SiMe3(OH) adsorbed on bare cubic TaN(100), distorted (molecular adsorption, coverage 0.65 nm⁻²) was studied in rev-vdW-DF2 (remark: the thin slab distorts; the surface is metastable, as it has a lower form; at best metastable, as a reacted form is lower in r2SCAN+rVV10), where its shortest bond from adsorbate O to surface Ta equals 2.23 Å.